Simulation summary

Crystal  Space group  Case  Method  Calculated lowest direct band-gap energy E$_{dir}$ [eV]
Ba$_2$CaAl$_2$As$_4$  C2/m, no. 12  -  HSE03  0.779
In$_3$Al$_3$Sb$_2$As$_4$  P3m1, no. 156  -2% isotropic strain within the (11-20) plane  DSH  1.043